Computed values

Compound & Space group & Method & Remark & Mixing energy relative to Li$_{2}$S and Li$_{2}$O in the Fm$\bar{3}$m structure [meV per atom] \\
\hline
cubic Li$_{8}$SO$_{3}$ & Pm$\bar{3}$m, #221 & DFT (PBEsol) & doubtful: the cell and its end members may not have kept one structure & 110.6 \\